* TlInSe2 (thallium indium selenide) [I4/mcm, No. 140]: HSE06+D3 total magnetic moment per atom 0.00 μ_B/atom
* Bi5Lu3Mg3Pt4 [I-4m2, No. 119]: r²SCAN total magnetic moment per atom 0.00 μ_B/atom
* As3GeInZn [C2221, No. 20]: r2SCAN+rVV10 total magnetic moment per atom 0.00 μ_B/atom
* Cs4FeO6Ru [P2/c, No. 13]: r2SCAN+U (remark: the magnetic order is undecided) total magnetic moment per atom 0.00 μ_B/atom
* CsMoOBr2F3 [C2/m]: rev-vdW-DF2 total magnetic moment per atom 0.00 μ_B/atom
* double perovskite AlCa2NbO6: HSE06 total magnetic moment per atom 0.00 μ_B/atom
* Ba7Be4O26PbTi7 [Cm, No. 8]: r²SCAN total magnetic moment per atom 0.00 μ_B/atom
* MnO6SiSn [P312, No. 149]: r2SCAN+U total magnetic moment per atom 0.00 μ_B/atom
* KLiHfO3 [Cmcm]: r2SCANh total magnetic moment per atom 0.00 μ_B/atom
* Ni3Pa [P63/mmc, No. 194]: r²SCAN total magnetic moment per atom 0.00 μ_B/atom
* TiSnGe2Se6 [R3]: optB88-vdW total magnetic moment per atom 0.00 μ_B/atom
* IrTe2 [Pa-3]: r2SCAN+rVV10 total magnetic moment per atom 0.00 μ_B/atom